Calculated properties

- Lu2Se3 in P-3m1: GGA-PBEsol energy relative to the R-3c phase 34.27 meV atom⁻¹
- TeO3 (tellurium(VI) oxide) in P6322: r²SCAN energy relative to the R-3c phase 77.93 meV atom⁻¹